Computed values

| crystal | space group | theory | electronic density of states near the Fermi level (within about 0.2 eV) [states/eV per atom] |
|---|---|---|---|
| ReS2Se2W | R3m | optB88-vdW | 0.684 |